Calculated properties

PbTiO3(100) [P4mm] with a KCl(100) [Fm-3m] overlayer was studied in r²SCAN+rVV10, where its interface separation energy equals 0.41 J/m^2, its shortest interatomic distance across the interface equals 2.59 Å and its interface dipole equals -0.50 eV.